Simulation summary

At the r2SCAN level, rhombohedral CaSc2HfS6 [#146] shows an in-plane (ab) hole effective mass of 1.2 m_0 and a c-axis hole effective mass of 0.49 m_0.

At the r2SCAN level, tetragonal Cs2RaAm2O7 [#139] shows an in-plane (ab) hole effective mass of 3.7 m_0.

According to r2SCAN+U, monoclinic cobaltic fluoride (CoF3) [#15] has a hole effective mass at 16° from the normal to the bc plane of 3.6 m_0, an effective mass of holes in the b direction of 14 m_0 and a hole effective mass at 16° from the c axis of 17 m_0.

According to r2SCAN, monoclinic Ca2Rh3O8 [#12] has an effective mass of holes in the b direction of 2.6 m_0, a hole mass 9° off the a-axis of 5.8 m_0 and a mh at 9° to the (001) plane normal of 6.1 m_0.

At the r2SCAN+U+rVV10 level, rhombohedral ordered Cs0.5Rb0.5VCl4 [#148] shows an in-plane (ab) hole effective mass of 14 m_0 and a c-axis hole effective mass of 12 m_0.

According to r2SCAN, rhombohedral AgIn2SbO6 [#146] has an in-plane (ab) hole effective mass of 3.9 m_0 and a c-axis hole effective mass of 31 m_0.

According to r2SCAN, Y3O3Se [R-3] has an in-plane (ab) hole effective mass of 2.5 m_0 and a c-axis hole effective mass of 9.8 m_0.

According to r2SCAN+rVV10, monoclinic C4H4CdCl2N6 [#15] has an effective mass of holes in the b direction of 2.2 m_0 and a c-axis hole effective mass of 3.4 m_0.

At the r2SCAN level, tetragonal NaNp5S8 [#82] shows an in-plane (ab) hole effective mass of 22 m_0 and a c-axis hole effective mass of 6.8 m_0.

According to r2SCAN+rVV10, orthorhombic ordered Hg0.75Cd0.25S [#31] has a mh* along a of 0.86 m_0, an effective mass of holes in the b direction of 0.87 m_0 and a c-axis hole effective mass of 1.3 m_0.

At the r2SCAN+rVV10 level, monoclinic Cs4Sn2Te7 [#15] shows an effective mass of holes in the b direction of 1.7 m_0, a hole mass along an axis tilted 8° from [101] of 9.9 m_0 and a hole mass along an axis tilted 16° from [10−1] of 13 m_0.

According to r2SCAN+rVV10, triclinic C16H20Co3N14O12 [#2] has a c-axis hole effective mass of 6.2 m_0.

At the r2SCAN+rVV10 level, triclinic C12H8O4 [#2] shows a hole mass along an axis tilted 11° from [101] of 2.0 m_0, a hole mass along an axis tilted 6° from [110] of 3.3 m_0 and a hole mass along an axis tilted 14° from [1−1−1] of 4.1 m_0.

At the r2SCAN+rVV10 level, K4La3NpSe8 [R-3m] shows an in-plane (ab) hole effective mass of 1.9 m_0 and a c-axis hole effective mass of 34 m_0.

According to r2SCAN+U, trigonal K2Fe2O(BO3)2 [#150] has an in-plane (ab) hole effective mass of 8.4 m_0.

At the r2SCAN level, orthorhombic Li3AgCl4 [#31] shows a c-axis hole effective mass of 1.9 m_0 and a mh* along a of 6.8 m_0.

According to r2SCAN, rhombohedral MgZn2WO6 [#146] has an in-plane (ab) hole effective mass of 1.9 m_0 and a c-axis hole effective mass of 5.7 m_0.

At the r2SCAN+rVV10 level, tetragonal NpBr4F [#87] shows an in-plane (ab) hole effective mass of 3.7 m_0 and a c-axis hole effective mass of 2.7 m_0.

At the r2SCAN+U level, BaFePuO6 [P-31c] shows an in-plane (ab) hole effective mass of 3.3 m_0 and a c-axis hole effective mass of 5.9 m_0.

According to r2SCAN, AgCuF3 [C2/c] has an effective mass of holes in the b direction of 4.4 m_0, a hole effective mass at 2° from the c axis of 5.4 m_0 and a hole effective mass at 2° from the normal to the bc plane of 8.0 m_0.

According to r2SCAN+rVV10, triclinic C6H11Cl5OZr [#2] has a hole mass mh at 15° off the b-axis of 5.9 m_0, a hole mass 19° off the a-axis of 7.6 m_0 and a mh at 19° to the (001) plane normal of 17 m_0.

According to r2SCAN+U, tetragonal MnFeSbO6 [#102] has an in-plane (ab) hole effective mass of 1.6 m_0 and a c-axis hole effective mass of 2.0 m_0.

At the r2SCAN+rVV10 level, YSbS3 [P21/m] shows a hole effective mass at 9° from the normal to the bc plane of 0.45 m_0, an effective mass of holes in the b direction of 0.93 m_0 and a hole effective mass at 9° from the c axis of 1.3 m_0.

At the r2SCAN+rVV10 level, Cu2WS4 [P-42m] shows an in-plane (ab) hole effective mass of 1.2 m_0 and a c-axis hole effective mass of 1.1 m_0.

At the r2SCAN level, orthorhombic CaAgF3 [#62] shows a mh* along a of 5.1 m_0 and a c-axis hole effective mass of 9.3 m_0.

At the r2SCAN level, tetragonal RaGd2PdO5 [#127] shows an in-plane (ab) hole effective mass of 3.9 m_0 and a c-axis hole effective mass of 2.9 m_0.

At the r2SCAN level, LiAuP2 [Cc] shows a hole effective mass perpendicular to the bc plane of 0.16 m_0, an effective mass of holes in the b direction of 0.98 m_0 and a c-axis hole effective mass of 2.0 m_0.

According to r2SCAN+rVV10, orthorhombic Rb2LiBaBr5 [#36] has a c-axis hole effective mass of 8.8 m_0, a mh* along a of 8.9 m_0 and an effective mass of holes in the b direction of 16 m_0.

According to r2SCAN, tetragonal strontium titanium trioxide has an in-plane (ab) hole effective mass of 2.4 m_0 and a c-axis hole effective mass of 1.2 m_0.

According to r2SCAN+rVV10, orthorhombic BaGdCuTe2Se [#63] has a mh* along a of 0.30 m_0, an effective mass of holes in the b direction of 0.69 m_0 and a c-axis hole effective mass of 1.9 m_0.

At the r2SCAN level, MgGeO3 [Pbca] shows a mh* along a of 6.2 m_0, an effective mass of holes in the b direction of 21 m_0 and a c-axis hole effective mass of 28 m_0.

According to r2SCAN+rVV10, BaB2S4 [R-3] has an in-plane (ab) hole effective mass of 1.4 m_0 and a c-axis hole effective mass of 14 m_0.